DFT results

* Pt3Pb2TeS (R3m), -1.5% uniaxial strain along [0001]: DFT-PBE calculated bandgap 0.0 eV
* monoclinic TiMoCN (Pm, No. 6), on the lattice of CrTiCN: HSEsol calculated bandgap 0.0 eV
* orthorhombic NbVO4 (Cmmm, No. 65), +3% biaxial strain in the (010) plane, other dimensions held: PBE+rVV10L calculated bandgap 0.0 eV
* orthorhombic Ni4Pd2PtMn (Pmmm, No. 47): LDA (VWN) calculated bandgap 0.0 eV